First-principles data

When GaInZnMg6 (space group P-62c) is calculated with MVS, the density of states within about 0.4 eV of the Fermi level is 0.312 states/eV per atom.
We ran PET-OMat-S (machine-learned potential) on NiTa2Zr4Ge2 (space group Amm2) and found that its volume is 18.6 Å³ per atom.
When Ni2ScP2 (space group P-3m1) is calculated with HSE12s, the density of states within about 0.4 eV of the Fermi level is 0.559 states/eV per atom.
When CdNa2Br4 (space group Cmmm) is calculated with DSH, the calculated widest gap near the Fermi level is 6.108 eV and the calculated gap between filled and empty levels is 6.108 eV.
We ran r2SCAN on Y4ZnC2Bi (space group P-6m2) and found that its density of states within about 0.2 eV of the Fermi level is 0.720 states/eV per atom.
We ran HSE06 on the (100) surface of YNi4Sb2 (space group P42/mnm) (11.1 Å film) (remark: doubtful: the cells may differ in a second way, such as a distortion that only some of them made, so their differences needn't come from the stated change) and found that its work function is 4.17 eV.
When a neutral H interstitial defect in ScMg15 (space group P-6m2) (48-atom supercell, Sc-rich conditions) is calculated with PBEsol, the formation energy is -0.33 eV.
We ran TASK on SnAuSb (space group F-43m) (remark: doubtful) and found that its density of states within about 0.4 eV of the Fermi level is 0.419 states/eV per atom.